ScTiP2 (I41/amd) by r2SCAN+SOC -> ΔE$_f$ -1.44 eV atom⁻¹
rhombohedral Ti$_4$ZrMo$_3$C$_4$ (No. 160) by BEEF-vdW -> ΔE$_f$ -0.42 eV atom⁻¹
cubic MgZrPtAg (No. 216) by DFT (LDA) -> ΔE$_f$ -0.62 eV atom⁻¹
Y2AlGaO6 (P21/c) by MACE-MPA-0+D3(BJ) (machine-learned potential) -> ΔE$_f$ -3.26 eV atom⁻¹
monoclinic Mo$_2$H (No. 12) by N12 -> ΔE$_f$ 0.12 eV atom⁻¹
Ni3CuN (Pm-3m) by DFT (LDA) -> ΔE$_f$ -0.16 eV atom⁻¹
Ga2Al2Sb3P7 (Imm2) by DFT (r2SCAN) -> ΔE$_f$ -0.08 eV atom⁻¹
tetragonal ScCo$_2$BSi (No. 107) by DFT-PBEsol -> ΔE$_f$ -0.76 eV atom⁻¹
cubic Cs$_2$SrCdCl$_6$ (No. 225) by PBEsol+D3(BJ) -> ΔE$_f$ -2.04 eV atom⁻¹
tetragonal Sr$_2$PBr (No. 141) by DFT (LDA) -> ΔE$_f$ -1.73 eV atom⁻¹
rhombohedral ordered Sn$_{0.1}$Ge$_{0.3}$Si$_{0.6}$ (No. 160) by MACE-MPA-0 (machine-learned potential) -> ΔE$_f$ 0.06 eV atom⁻¹
tetragonal LiZn$_2$AlO$_4$ (No. 121) by TM (remark: doubtful: it includes the strain energy of another functional's geometry) -> ΔE$_f$ -2.09 eV atom⁻¹
trigonal Ta$_8$SiC$_3$ (No. 164) by r2SCAN+SOC -> ΔE$_f$ -0.41 eV atom⁻¹
InGaAl4N3P3 (Cm, No. 8) by hybrid DFT (HSE06) -> ΔE$_f$ -0.65 eV atom⁻¹
monoclinic MnSnNi$_{10}$ (No. 12) by SOGGA -> ΔE$_f$ -0.08 eV atom⁻¹
L12 Pt$_3$Pb by OFR2 -> ΔE$_f$ -0.11 eV atom⁻¹
trigonal SiGe$_2$ (No. 164) by DFT-PBEsol -> ΔE$_f$ 0.01 eV atom⁻¹
Ti2MoWS2Te6 (Cm) by rev-vdW-DF2 (remark: doubtful: it includes the strain energy of another functional's geometry) -> ΔE$_f$ -0.57 eV atom⁻¹
CaAgGaAl2 (I4mm) by PET-OMat-S (machine-learned potential) -> ΔE$_f$ -0.35 eV atom⁻¹
hexagonal CsAlSi (No. 187) by DFT (r2SCAN) -> ΔE$_f$ -0.07 eV atom⁻¹
orthorhombic TaMo$_2$Si$_6$ (No. 21) by DFT (r2SCAN) -> ΔE$_f$ -0.43 eV atom⁻¹
orthorhombic InAlPBi (No. 17) by LAK (remark: doubtful: it includes the strain energy of another functional's geometry) -> ΔE$_f$ -0.18 eV atom⁻¹
rhombohedral PbSc$_2$GeO$_6$ (No. 146) by optB88-vdW (remark: doubtful: it includes the strain energy of another functional's geometry) -> ΔE$_f$ -2.68 eV atom⁻¹
Zr4Se3S (I4mm) by LAK (remark: doubtful: it includes the strain energy of another functional's geometry) -> ΔE$_f$ -1.33 eV atom⁻¹
tetragonal Ca$_2$PtNiGe$_2$ (No. 115) by PET-OMat-S (machine-learned potential) -> ΔE$_f$ -0.64 eV atom⁻¹
K3Sc3Te5Se (Cm) by PET-OMat-S (machine-learned potential) -> ΔE$_f$ -1.31 eV atom⁻¹
half-Heusler TiRhSb (F-43m) by DFT (LDA) -> ΔE$_f$ -0.86 eV atom⁻¹
Cu2ZnSiS4 (Pc) by DFT (r2SCAN) -> ΔE$_f$ -0.70 eV atom⁻¹
trigonal Mg$_4$Bi (No. 164) by PET-OMat-S (machine-learned potential) -> ΔE$_f$ 0.01 eV atom⁻¹
SrVO2 (C2/m) by DFT (r2SCAN) -> ΔE$_f$ -2.54 eV atom⁻¹
orthorhombic Rb$_2$NaAgTiTe$_4$ (No. 21) by DFT (LDA) -> ΔE$_f$ -0.78 eV atom⁻¹
trigonal BeZn$_5$Se$_6$ (No. 156) by DFT-PBEsol -> ΔE$_f$ -0.66 eV atom⁻¹